Task: estimate the TM result for Ta2W3MoN6 (Cm).
Answer: N(E) within ~0.4 eV of EF 0.464 states/eV per atom

Task: estimate the HSE06 result for Ir(Co) (site 2 of 2) in Co4NiSi10 (I4/mmm) (dopant: Ir, 25%).
Answer: N(E) within ~0.4 eV of EF 0.210 states/eV per atom

Task: estimate the PBEsol result for neutral Vac(Co) (site 1 of 2) in Fe11Co2Pt2Ni (Pmm2) (32-atom supercell).
Answer: N(E) within ~0.4 eV of EF 0.906 states/eV per atom, DOS spin polarization near EF -51.52 %, total magnetic moment per cell 67.88 μB and largest local magnetic moment (spin contribution) 2.871 μB

Task: estimate the WC result for neutral Vac(Cu) (9-fold site) in La3Cu4Zn7 (C2/m) (28-atom supercell).
Answer: N(E) within ~0.4 eV of EF 0.598 states/eV per atom

Q: What does r²SCAN give for TiRh2Co (C2/m)?
A: The N(E) within ~0.4 eV of EF is 0.690 states/eV per atom, the DOS spin polarization near EF is -34.08 % and the largest local magnetic moment (spin contribution) is 2.102 μB.

Q: What does mBEEF give for Y3CoAl3Si2 (P31m)?
A: The N(E) within ~0.4 eV of EF is 0.296 states/eV per atom.

Task: estimate the WC result for Ta4ReMo2Ir (Pmmm).
Answer: N(E) within ~0.4 eV of EF 0.477 states/eV per atom

Q: What does r²SCAN+rVV10 give for neutral Vac(Zn) in SrZn (Pnma) (32-atom supercell)?
A: The N(E) within ~0.4 eV of EF is 0.824 states/eV per atom.

Task: estimate the PBEsol result for Cu(Ni) (site 1 of 3) in IrCo10Ni3 (P3m1) (dopant: Cu, 16.7%).
Answer: N(E) within ~0.4 eV of EF 1.058 states/eV per atom, DOS spin polarization near EF -44.59 %, total magnetic moment per cell 35.82 μB and largest local magnetic moment (spin contribution) 1.761 μB

Q: What does LDA give for TaV3Te8 (R-3m)?
A: The N(E) within ~0.4 eV of EF is 0.781 states/eV per atom, the DOS spin polarization near EF is 33.88 % and the largest local magnetic moment (spin contribution) is 1.182 μB.

Task: estimate the r²SCAN result for Lu(Y) in YCu4 (I4/mmm) (dopant: Lu, 16.7%).
Answer: N(E) within ~0.4 eV of EF 0.432 states/eV per atom

Q: What does r²SCAN+SOC give for Zr(La) (site 1 of 2) in La6PtSe5 (C2/m) (1 in every 18 substituted)?
A: The N(E) within ~0.4 eV of EF is 0.574 states/eV per atom.

Q: What does HSE06 give for neutral Hf(Zr) (site 1 of 4) in Hf3Zr4TiN8 (Cm) (48-atom supercell)?
A: The N(E) within ~0.4 eV of EF is 0.290 states/eV per atom.

Q: What does HSE06 give for Ga(In) in antiperovskite Sc3InN (1 in every 7 substituted)?
A: The N(E) within ~0.4 eV of EF is 0.386 states/eV per atom.

Q: What does PBEsol give for Se(P) in Sr3MgP (Pm-3m) (1 in every 8 substituted)?
A: The N(E) within ~0.4 eV of EF is 0.909 states/eV per atom.

Task: estimate the HSE06 result for Nb(Cu) in Cu2Al3 (P-3m1) (1 in every 18 substituted).
Answer: N(E) within ~0.4 eV of EF 0.225 states/eV per atom

Q: What does HSE06 give for neutral Vac(Ni) in CaNiCuSi2 (I-4m2) (25-atom supercell)?
A: The N(E) within ~0.4 eV of EF is 0.367 states/eV per atom.

Q: What does HSE06 give for a neutral La-on-Al antisite (4-fold site) in La2Pt4Al3Sn (P-4m2) (30-atom cell)?
A: The N(E) within ~0.4 eV of EF is 0.443 states/eV per atom.

Task: estimate the r²SCAN+rVV10 result for Co7Ge3Si (P3m1) (remark: doubtful: the run may have ended in a false, metastable or unconverged electronic or spin state).
Answer: N(E) within ~0.4 eV of EF 0.784 states/eV per atom and DOS spin polarization near EF -43.66 %

Q: What does HSE06 give for neutral Vac(Sc) in ScAg2Zn (P4mm) (32-atom supercell)?
A: The N(E) within ~0.4 eV of EF is 0.430 states/eV per atom.

Task: estimate the r²SCAN result for Mn substituting for Pd (site 2 of 3) in Pd3Au2Cu3 (Pmmm) (1 in 12).
Answer: N(E) within ~0.4 eV of EF 0.396 states/eV per atom, DOS spin polarization near EF -3.82 %, total magnetic moment per cell 4.849 μB and largest local magnetic moment (spin contribution) 4.293 μB

Q: What does r²SCAN+SOC give for Fe2Ga2S5 (P6_3/mmc) (remark: not the ground state)?
A: The N(E) within ~0.4 eV of EF is 0.493 states/eV per atom, the largest local magnetic moment (spin contribution) is 3.545 μB and the largest single-atom μ_orb (magnitude) is 0.089 μB.

Q: What does PBEsol give for neutral Vac(Y) (site 1 of 2) in Y2HfZrN4 (P2/m) (64-atom supercell) (remark: doubtful)?
A: The N(E) within ~0.4 eV of EF is 0.181 states/eV per atom.

Task: estimate the r²SCAN result for Ti(Hf) in Hf2MnCo3 (P6_3/mmc) (1 in every 12 substituted) (remark: not the ground state; doubtful).
Answer: N(E) within ~0.4 eV of EF 0.899 states/eV per atom, DOS spin polarization near EF -27.68 %, total magnetic moment per cell 30.03 μB and largest local magnetic moment (spin contribution) 2.913 μB

Task: estimate the HSE06 result for neutral Nb(i) in NaBaNb2O6 (Cmmm) (30-atom supercell).
Answer: N(E) within ~0.4 eV of EF 0.202 states/eV per atom

Q: What does OFR2 give for MgLa2Sn9 (P4/mmm)?
A: The N(E) within ~0.4 eV of EF is 0.507 states/eV per atom.

Task: estimate the r²SCAN+SOC result for neutral Hf(Ti) in ordered Hf0.5Ti0.5Ni2 (F-43m) (24-atom supercell).
Answer: N(E) within ~0.4 eV of EF 0.917 states/eV per atom

Task: estimate the vdW-DF-cx result for Ta(Y) in YPdZn4 (F-43m) (1 in every 4 substituted).
Answer: N(E) within ~0.4 eV of EF 0.443 states/eV per atom

Task: estimate the HISS result for Al(Si) (next to 5 Ni and 4 Pt) in PtNi3Si2 (P4mm) (1 in every 8 substituted).
Answer: N(E) within ~0.4 eV of EF 0.089 states/eV per atom

Q: What does MGGAC give for Sb substituting for Ga in V2GaC (P63/mmc) (1 in 8)?
A: The N(E) within ~0.4 eV of EF is 0.578 states/eV per atom.

Q: What does LDA give for PdIn (C2/m)?
A: The N(E) within ~0.4 eV of EF is 0.373 states/eV per atom.

Task: estimate the HSEsol result for β-WP2.
Answer: N(E) within ~0.4 eV of EF 0.121 states/eV per atom